Relaxed structures from a DFT study of Te on P's site at the P core of the 90° Shockley partial in InP (F-43m)

They can include metastable forms and reference structures, such as a clean host or a free molecule. Learned potentials proposed many of the starting structures, and made any amorphous part.

The defect in the dipole's cell (In288P287Te, charge +1), relaxed in r2SCAN:
576
Lattice="20.4103 -20.5032 0.021 22.9027 20.5032 -0.0398 0 0 16.707" pbc="T T T"
P 11.412 -10.643 0.018
P 21.137 -7.261 0.002
P 28.299 -7.268 0
In 8.95 -6.358 0.016
In 23.546 -6.399 -0.001
In 30.698 -6.442 0.02
P 30.771 -3.873 0.007
P 8.853 -3.806 0.015
P 23.692 -3.838 -0.005
In 3.971 -2.978 0.005
In 18.929 -2.984 -0.004
P 19.363 -0.452 -0.009
In 8.188 0.408 0.034
P 22.068 2.989 -0.011
In 17.375 3.898 -0.005
In 24.48 3.867 -0.014
P 17.441 6.442 0.004
P 24.595 6.421 -0.007
P 31.873 6.373 0.033
In 19.831 7.278 -0.005
In 27.011 7.271 -0.002
P 12.647 9.787 -0.015
P 19.843 9.83 0.003
P 27.052 9.83 -0.006
In 15.041 10.616 0.03
In 22.237 10.688 -0.012
In 29.468 10.694 0.006
P 22.188 13.246 -0.02
P 29.44 13.253 -0.015
In 17.396 14 -0.013
In 24.591 14.103 -0.023
In 19.645 17.482 -0.035
P 3.541 -0.441 0.064
In 31.813 3.797 0.082
P 15.006 13.166 0.085
In 14.546 0.593 0.195
In 33.171 -3.107 0.284
P 33.919 -0.631 0.899
In 12.057 0.596 1.463
P 36.01 -0.691 1.683
P 12.755 -3.715 1.928
In 35.385 3.794 1.868
P 17.672 -17.516 2.048
In 12.673 -6.291 2.029
P 30.04 -0.501 2.002
In 25.382 0.446 1.99
In 40.87 0.43 2.027
P 11.426 3.038 2.013
In 6.762 3.897 2.031
In 13.787 3.94 2.046
In 9.066 7.278 2.028
P 20.85 16.628 2.047
In 23.236 17.503 2.047
P 22.857 20.053 2.044
In 20.087 -16.642 2.075
P 19.921 -14.091 2.092
P 27.083 -14.06 2.066
In 15.037 -13.257 2.082
In 22.332 -13.235 2.09
P 15.035 -10.683 2.094
P 22.289 -10.68 2.087
P 29.446 -10.683 2.076
In 31.857 -9.909 2.087
In 17.466 -9.816 2.091
In 24.689 -9.82 2.087
In 10.209 -9.748 2.116
P 31.839 -7.369 2.091
P 17.517 -7.253 2.098
P 24.719 -7.265 2.086
P 10.231 -7.167 2.103
In 19.945 -6.401 2.091
In 27.118 -6.425 2.084
P 27.222 -3.865 2.075
P 5.226 -3.813 2.106
P 20.098 -3.842 2.096
In 36.513 -3.213 2.079
In 22.521 -2.967 2.079
In 29.616 -3.046 2.093
In 7.649 -2.91 2.14
In 15.281 -2.925 2.058
P 15.907 -0.44 2.116
P 22.945 -0.427 2.057
In 4.791 0.432 2.13
In 18.279 0.425 2.106
P 4.397 2.977 2.069
P 18.506 2.981 2.082
P 25.701 2.993 2.062
In 28.148 3.83 2.073
In 20.895 3.853 2.082
P 21.004 6.409 2.085
P 28.236 6.396 2.081
P 35.491 6.358 2.054
P 13.84 6.474 2.081
In 16.245 7.258 2.092
In 23.401 7.28 2.084
In 30.661 7.253 2.124
P 16.245 9.804 2.114
P 23.437 9.839 2.081
P 30.703 9.83 2.095
In 18.636 10.654 2.093
In 25.845 10.7 2.081
P 18.588 13.209 2.093
P 25.814 13.261 2.071
In 20.977 14.07 2.071
In 28.229 14.131 2.077
In 34.22 -6.561 2.22
P 32.965 2.887 2.227
P 7.241 -0.374 2.252
P 34.156 -4.019 2.406
In 32.339 0.399 2.649
P 12.321 -0.418 3.854
In 37.104 0.129 3.945
In 28.823 0.425 4.039
In 11.647 -2.88 4.088
P 39.616 -0.475 4.057
P 26.442 -0.438 4.129
P 14.923 2.972 4.119
P 7.878 3.105 4.141
In 10.269 3.938 4.111
P 10.257 6.48 4.119
P 24.443 16.646 4.142
In 19.662 17.483 4.132
P 21.237 -17.519 4.182
In 23.642 -16.658 4.183
In 16.676 -16.564 4.172
P 16.299 -14.058 4.181
P 23.51 -14.105 4.179
In 25.907 -13.25 4.172
In 18.734 -13.206 4.18
P 11.418 -10.668 4.194
P 18.687 -10.66 4.178
P 25.854 -10.699 4.174
In 28.251 -9.875 4.169
In 13.834 -9.758 4.172
In 21.106 -9.817 4.176
P 21.143 -7.263 4.175
P 28.246 -7.332 4.174
P 13.861 -7.179 4.151
In 30.658 -6.6 4.186
In 16.313 -6.36 4.183
In 23.548 -6.398 4.171
In 9.03 -6.228 4.194
P 30.638 -4.073 4.165
P 37.707 -3.906 4.204
P 16.432 -3.799 4.189
P 23.685 -3.843 4.166
P 9.068 -3.625 4.199
In 3.944 -2.99 4.184
In 18.899 -2.963 4.178
In 26.088 -2.986 4.162
P 3.546 -0.447 4.174
P 19.362 -0.433 4.234
In 1.148 0.433 4.151
In 14.717 0.401 4.193
In 21.79 0.437 4.176
P 29.344 2.948 4.184
P 22.084 2.987 4.165
Te 36.845 2.966 4.168
In 17.31 3.828 4.162
In 24.497 3.859 4.154
P 17.408 6.387 4.179
P 24.613 6.42 4.164
P 31.863 6.366 4.244
In 19.801 7.246 4.172
In 12.654 7.284 4.168
In 27.028 7.287 4.166
In 34.282 7.255 4.162
P 12.64 9.825 4.174
P 19.829 9.802 4.176
P 27.079 9.854 4.164
In 15.05 10.605 4.21
In 22.223 10.672 4.17
In 29.497 10.74 4.175
P 22.178 13.231 4.163
P 29.51 13.319 4.159
In 17.395 14.032 4.188
In 24.579 14.09 4.157
In 31.819 3.797 4.328
P 15.027 13.147 4.264
In 8.365 0.588 4.38
In 32.925 -3.138 4.49
P 32.248 -0.64 5.126
In 10.849 0.589 5.652
P 30.171 -0.631 5.95
In 29.579 -3.129 6.238
P 36.11 -0.533 6.155
In 40.84 0.418 6.16
In 25.354 0.461 6.246
P 11.432 3.038 6.175
In 20.886 3.839 6.248
In 13.822 3.855 6.222
In 28.115 3.861 6.246
P 13.835 6.412 6.238
In 9.068 7.273 6.22
P 25.805 13.243 6.243
In 28.218 14.108 6.241
P 20.845 16.641 6.233
In 23.233 17.515 6.228
P 22.864 20.068 6.194
P 17.648 -17.525 6.303
In 20.07 -16.655 6.288
P 19.911 -14.1 6.272
P 27.083 -14.066 6.274
In 15.085 -13.21 6.288
In 22.324 -13.245 6.27
P 22.281 -10.688 6.268
P 29.448 -10.683 6.26
P 15.054 -10.648 6.257
In 31.852 -9.886 6.288
In 10.211 -9.752 6.281
In 17.483 -9.803 6.268
In 24.681 -9.827 6.26
P 24.706 -7.274 6.263
P 31.839 -7.344 6.299
P 10.231 -7.17 6.278
P 17.53 -7.248 6.258
In 27.108 -6.451 6.265
In 19.956 -6.399 6.262
In 12.672 -6.293 6.264
P 27.188 -3.896 6.261
P 5.205 -3.843 6.263
P 20.105 -3.846 6.255
P 12.743 -3.712 6.269
In 36.502 -3.088 6.292
In 22.527 -2.975 6.258
In 7.617 -2.917 6.264
In 15.25 -2.91 6.3
P 6.996 -0.431 6.314
P 22.952 -0.437 6.262
In 4.63 0.426 6.298
In 18.12 0.431 6.308
P 4.387 2.983 6.259
P 18.483 2.976 6.254
P 25.683 3.005 6.254
In 6.763 3.888 6.257
P 20.999 6.399 6.257
P 28.226 6.419 6.263
P 35.541 6.473 6.275
In 16.229 7.24 6.27
In 23.399 7.267 6.251
In 30.649 7.279 6.316
P 16.241 9.79 6.297
P 23.434 9.826 6.255
P 30.698 9.848 6.272
In 18.634 10.64 6.264
In 25.843 10.684 6.253
P 18.596 13.194 6.265
In 20.977 14.08 6.251
In 34.231 -6.549 6.368
P 15.66 -0.375 6.416
P 34.181 -4.002 6.488
P 33.15 2.924 6.453
In 35.476 3.96 6.535
In 33.826 0.449 6.831
P 10.576 -0.434 8.028
In 29.117 0.433 8.195
In 37.362 0.396 8.17
In 25.901 -13.2 8.347
P 25.873 -10.651 8.35
In 28.278 -9.822 8.346
P 13.896 -7.222 8.328
P 16.485 -3.838 8.346
P 23.693 -3.837 8.349
In 26.098 -2.962 8.343
In 11.273 -2.9 8.26
P 19.364 -0.451 8.344
P 39.746 -0.455 8.283
P 26.637 -0.433 8.261
In 21.765 0.441 8.329
P 7.936 2.983 8.323
P 22.068 2.989 8.342
P 29.363 2.977 8.319
P 15.002 3.105 8.334
In 10.296 3.893 8.275
In 17.376 3.898 8.347
In 24.481 3.867 8.34
In 39.296 3.874 8.338
P 10.255 6.44 8.301
P 24.596 6.421 8.347
In 12.656 7.244 8.325
In 19.831 7.279 8.348
P 12.647 9.787 8.339
P 27.052 9.83 8.348
In 22.237 10.689 8.344
P 22.188 13.247 8.341
P 29.441 13.253 8.339
In 24.591 14.103 8.333
P 24.461 16.66 8.317
In 19.643 17.485 8.323
P 21.242 -17.524 8.375
In 23.637 -16.654 8.368
P 16.287 -14.08 8.373
P 23.516 -14.097 8.358
In 18.716 -13.228 8.364
P 18.677 -10.671 8.359
P 11.41 -10.633 8.385
In 13.845 -9.787 8.355
In 21.095 -9.818 8.356
P 21.137 -7.26 8.356
P 28.3 -7.267 8.354
In 8.95 -6.358 8.37
In 16.337 -6.389 8.352
In 23.547 -6.398 8.353
In 30.699 -6.438 8.376
P 30.776 -3.869 8.362
P 37.7 -3.944 8.361
P 8.854 -3.806 8.368
In 3.971 -2.978 8.36
In 18.93 -2.983 8.351
P 3.54 -0.441 8.42
In 1.12 0.423 8.361
In 8.188 0.408 8.388
P 36.881 2.937 8.397
P 17.441 6.442 8.357
P 31.874 6.368 8.398
In 27.012 7.271 8.355
In 34.282 7.302 8.377
P 19.842 9.83 8.355
In 15.041 10.617 8.385
In 29.468 10.693 8.363
P 15.006 13.168 8.441
In 17.394 14.008 8.351
In 14.546 0.593 8.548
In 31.818 3.79 8.497
In 33.177 -3.1 8.644
P 33.928 -0.623 9.258
In 12.057 0.596 9.816
P 36.004 -0.635 10.091
P 12.755 -3.714 10.281
In 25.381 0.445 10.345
P 17.626 -17.507 10.444
P 19.916 -14.093 10.448
P 27.085 -14.059 10.42
In 22.326 -13.238 10.445
P 15.036 -10.68 10.449
P 22.286 -10.683 10.441
P 29.448 -10.681 10.43
In 31.858 -9.905 10.441
In 17.466 -9.818 10.45
In 24.687 -9.821 10.442
P 31.843 -7.364 10.445
P 24.719 -7.266 10.439
In 19.945 -6.402 10.446
In 27.118 -6.424 10.438
In 12.674 -6.289 10.384
P 27.223 -3.865 10.429
P 20.098 -3.843 10.45
In 22.521 -2.968 10.433
In 29.617 -3.043 10.447
In 15.281 -2.924 10.412
P 30.048 -0.5 10.359
P 22.944 -0.428 10.411
In 40.853 0.446 10.397
P 4.401 2.977 10.429
P 11.427 3.039 10.365
P 18.505 2.982 10.435
P 25.696 2.993 10.418
In 28.142 3.831 10.434
In 6.765 3.898 10.386
In 13.788 3.94 10.399
In 20.894 3.853 10.435
P 35.501 6.329 10.427
P 21.004 6.409 10.437
P 28.236 6.397 10.437
P 13.841 6.474 10.434
In 9.068 7.279 10.382
In 16.245 7.258 10.446
In 23.401 7.28 10.437
P 23.437 9.839 10.435
In 18.636 10.654 10.446
In 25.845 10.701 10.435
P 18.589 13.207 10.448
P 25.814 13.261 10.425
In 20.973 14.081 10.429
In 28.229 14.132 10.43
P 20.841 16.64 10.412
In 23.229 17.509 10.403
P 22.842 20.056 10.4
In 20.042 -16.645 10.451
In 15.025 -13.254 10.46
In 10.205 -9.739 10.479
P 17.518 -7.254 10.453
P 10.23 -7.16 10.459
P 5.226 -3.812 10.46
In 36.512 -3.152 10.457
In 7.649 -2.909 10.494
P 15.907 -0.44 10.469
In 4.79 0.432 10.486
In 18.279 0.425 10.46
In 35.528 3.732 10.473
In 30.664 7.251 10.491
P 16.246 9.804 10.468
P 30.702 9.83 10.451
In 34.224 -6.55 10.575
P 7.241 -0.373 10.606
P 33.022 2.886 10.611
P 34.164 -4.007 10.764
In 32.345 0.415 11.008
P 12.322 -0.417 12.207
In 37.084 0.42 12.339
In 11.647 -2.879 12.441
P 39.563 -0.44 12.41
In 28.823 0.427 12.391
P 21.231 -17.519 12.535
In 23.634 -16.658 12.537
P 16.277 -14.101 12.534
P 23.509 -14.106 12.533
In 25.905 -13.251 12.525
In 18.701 -13.241 12.533
P 11.417 -10.667 12.549
P 18.678 -10.685 12.531
P 25.853 -10.699 12.528
In 28.25 -9.875 12.522
In 13.832 -9.756 12.526
In 21.093 -9.829 12.53
P 21.139 -7.272 12.528
P 28.246 -7.332 12.527
P 13.861 -7.176 12.505
In 30.658 -6.599 12.539
In 16.313 -6.36 12.536
In 23.543 -6.403 12.525
In 9.028 -6.222 12.549
P 30.638 -4.073 12.518
P 16.432 -3.799 12.543
P 23.684 -3.847 12.52
In 3.942 -2.988 12.538
In 18.898 -2.964 12.531
In 26.086 -2.987 12.514
P 3.54 -0.446 12.527
P 26.442 -0.44 12.483
In 1.139 0.433 12.504
In 14.718 0.401 12.546
In 21.789 0.436 12.53
P 29.347 2.949 12.537
P 14.923 2.972 12.472
P 22.08 2.987 12.518
P 36.856 2.966 12.508
P 7.883 3.105 12.494
In 17.311 3.828 12.515
In 39.295 3.845 12.486
In 10.273 3.939 12.464
In 24.491 3.859 12.508
P 17.408 6.387 12.533
P 24.611 6.42 12.518
P 10.258 6.481 12.472
In 19.802 7.244 12.525
In 12.655 7.285 12.521
In 27.025 7.288 12.519
In 34.299 7.253 12.519
P 12.641 9.826 12.527
P 19.831 9.8 12.528
P 27.078 9.855 12.518
In 22.223 10.675 12.523
In 29.496 10.743 12.528
P 22.178 13.233 12.515
P 29.51 13.322 12.512
In 17.394 14.034 12.54
In 24.579 14.093 12.51
P 24.441 16.649 12.494
In 19.64 17.521 12.486
P 37.706 -3.909 12.556
P 9.068 -3.621 12.553
P 19.361 -0.434 12.588
P 31.873 6.358 12.598
In 15.05 10.607 12.564
P 15.027 13.149 12.617
In 8.366 0.588 12.733
In 31.833 3.779 12.688
In 32.923 -3.133 12.842
P 32.248 -0.641 13.482
In 10.85 0.589 14.006
P 30.169 -0.634 14.301
P 36.112 -0.509 14.48
In 40.826 0.43 14.497
P 11.434 3.037 14.529
P 22.852 20.071 14.546
P 17.601 -17.52 14.617
In 20.025 -16.658 14.618
P 19.905 -14.103 14.622
P 27.084 -14.066 14.627
In 15.068 -13.211 14.615
In 22.317 -13.249 14.621
P 22.277 -10.692 14.621
P 29.449 -10.682 14.613
P 15.052 -10.649 14.609
In 31.853 -9.884 14.641
In 17.482 -9.809 14.616
In 24.677 -9.83 14.612
In 10.209 -9.747 14.63
P 17.53 -7.252 14.61
P 24.704 -7.276 14.616
P 10.23 -7.167 14.631
In 27.106 -6.453 14.617
In 19.954 -6.402 14.614
In 12.672 -6.292 14.617
P 27.186 -3.898 14.614
P 5.205 -3.842 14.615
P 20.104 -3.848 14.608
P 12.743 -3.711 14.623
In 29.577 -3.13 14.589
In 36.503 -3.061 14.624
In 22.526 -2.976 14.61
In 7.617 -2.916 14.618
P 22.951 -0.439 14.615
In 4.63 0.426 14.648
In 25.353 0.46 14.598
P 4.392 2.983 14.606
P 18.482 2.976 14.609
P 25.677 3.005 14.605
In 20.885 3.839 14.603
In 6.766 3.888 14.608
In 13.823 3.855 14.576
In 28.107 3.862 14.59
In 35.624 3.856 14.604
P 13.835 6.412 14.591
P 20.998 6.399 14.612
P 28.225 6.42 14.614
P 35.551 6.414 14.606
In 16.229 7.24 14.623
In 9.069 7.274 14.573
In 23.398 7.266 14.604
P 16.242 9.79 14.649
P 23.434 9.826 14.607
P 30.697 9.85 14.623
In 18.636 10.636 14.616
In 25.842 10.685 14.606
P 18.599 13.188 14.612
P 25.805 13.244 14.596
In 20.975 14.088 14.599
In 28.218 14.11 14.594
P 20.838 16.65 14.575
In 23.227 17.52 14.579
P 31.843 -7.342 14.651
In 34.234 -6.541 14.719
In 15.249 -2.909 14.653
P 6.996 -0.43 14.667
In 18.119 0.431 14.661
In 30.65 7.28 14.655
P 34.188 -3.993 14.838
P 15.66 -0.375 14.77
P 33.21 2.943 14.786
In 33.835 0.463 15.171
P 10.576 -0.434 16.382
In 29.117 0.432 16.539
In 37.365 0.4 16.495
In 11.273 -2.9 16.614
P 39.746 -0.457 16.631
P 26.637 -0.434 16.613
In 10.296 3.892 16.628
P 21.241 -17.525 16.694
In 23.636 -16.654 16.709
P 16.285 -14.081 16.707
P 23.515 -14.097 16.709
In 18.714 -13.229 16.712
In 25.9 -13.201 16.699
P 18.677 -10.672 16.711
P 25.873 -10.652 16.702
In 13.844 -9.789 16.704
In 21.094 -9.819 16.709
In 28.277 -9.824 16.698
P 13.895 -7.224 16.682
In 16.336 -6.39 16.702
P 37.705 -3.954 16.686
P 16.485 -3.839 16.698
In 26.097 -2.962 16.695
In 1.122 0.423 16.704
In 21.765 0.441 16.682
P 36.879 2.938 16.663
P 7.935 2.982 16.676
P 29.36 2.976 16.657
P 15.001 3.105 16.688
In 39.296 3.874 16.668
P 10.255 6.44 16.654
In 12.656 7.244 16.679
In 34.286 7.29 16.679
P 24.461 16.66 16.665
